According to r²SCAN+rVV10, Mn(MeCp)(CO)3 adsorbed on bare Cu(111) (adsorbed as the whole molecule, 1.14 per square nanometre) has a nearest nonbonded approach of adsorbate O to surface Cu of 2.77 angstrom and a maximum adsorption-induced Mn–C bond length change of 0.010 angstrom.